Q: What does r²SCAN+U give for NaCo2F5 (space group Cmcm, No. 63)?
A: The bulk elastic modulus is 74 GPa.

Task: estimate the DFT (r2SCAN) result for MgRu6As4 (space group P-6m2, No. 187).
Answer: partial DOS of Ru 4d states at E_F per eV and Ru atom 0.63, partial DOS of As 4s states at E_F per eV and As atom 0.050 and partial DOS of As 4p states at E_F per eV and As atom 0.13

Q: What does r²SCAN+rVV10 give for ordered Rb0.5K0.5YbP (space group P4mm, No. 99)?
A: The mean Bader charge on rubidium atoms is 0.69 e, the mean Bader charge on potassium atoms is 0.74 e, the mean Bader charge on ytterbium atoms is 1.31 e and the mean Bader charge on phosphorus atoms is -2.02 e.

Task: estimate the r²SCAN+rVV10 result for C12H22N2O3S (space group Pc, No. 7).
Answer: minimum H–N interatomic distance 1.01 Å, minimum C–H interatomic distance 1.08 Å, minimum C–N interatomic distance 1.36 Å, nearest-neighbour C–C distance 1.38 Å and minimum O–S interatomic distance 1.46 Å

Task: estimate the DFT (r2SCAN) result for BiAlTaO6 (space group P312).
Answer: density of states at the Fermi energy including spin-orbit interaction 0.31 per eV per atom

Task: estimate the DFT (r2SCAN) result for V12Cr (space group R-3m, No. 166).
Answer: density of electronic states at ε_F 0.69 per eV per atom

Q: What does r²SCAN+rVV10 give for La6RuBi2 (space group P-62m, No. 189)?
A: The volume per atom is 31.8 Å³/atom.

Task: estimate the DFT (r2SCAN) result for BaGaSn (space group P-6m2, No. 187).
Answer: average volume of barium atoms by Bader partitioning 30.4 Å3, average volume of gallium atoms by Bader partitioning 28.5 Å3 and average volume of tin atoms by Bader partitioning 36.6 Å3

Q: What does DFT (r2SCAN) give for PdAu2Zn (space group I4/mmm, No. 139)?
A: The single-crystal elastic constant C11 is 172 GPa, the single-crystal elastic constant C12 is 150 GPa, the single-crystal elastic constant C13 is 131 GPa, the single-crystal elastic constant C33 is 177 GPa, the single-crystal elastic constant C44 is 26.3 GPa and the single-crystal elastic constant C66 is 59.0 GPa.

Q: What does DFT (r2SCAN) give for Ti3NiPt2 (space group Cmmm, No. 65)?
A: The Ti 3d PDOS per atom integrated over occupied states is 2.9, the titanium 3d band centre (filled states only, Fermi level at zero) is -2.08 eV, the Ni 3d PDOS per atom integrated over occupied states is 8.8, the nickel 3d band centre (filled states only, Fermi level at zero) is -2.13 eV, the Pt 5d PDOS per atom integrated over occupied states is 8.9 and the platinum 5d band centre (filled states only, Fermi level at zero) is -4.29 eV.

Q: What does DFT (r2SCAN) give for Sr10InRu4O20 (space group I4/m, No. 87)?
A: The size of the Ru NMR quadrupolar coupling C_Q is 38.7 MHz and the highest Ru NQR frequency is 11.3 MHz.

Task: estimate the r²SCAN+rVV10 result for C32H30N6O6V2 (space group P-1, No. 2).
Answer: m*_DOS (electrons) 5.3 mₑ, conduction-band effective DOS at 300 K 3e+20 cm⁻³, ΔE to next CB 0.04 eV, effective hole mass 36 mₑ, m*_DOS,h 12 mₑ and effective density of states at the valence band edge at 300 K 1.1e+21 cm⁻³